amorphous InGaZnO4 with a low mass density of 5.53 g cm⁻³, O atom (bonded to 1 Ga and 3 Zn; 3.87 Å from the defect) at an O vacancy (charge +2; the missing O was bonded to 2 Ga and 2 Zn; nearest metals Zn at 2.1 Å, Ga at 2.3 Å, Ga at 2.4 Å, Zn at 2.4 Å and Ga at 2.9 Å) by r²SCAN (remark: not checked against measurements; a learned potential made the glass; without the cell's charged background, about 0.2 eV higher per unit of positive charge; with the core hole its sign may differ) => initial-state oxygen 1s core-electron binding energy minus its mean value in the film without defects 0.47 eV, O 1s binding energy shift in the initial-state approximation, relative to the same atom without the defect 0.00 eV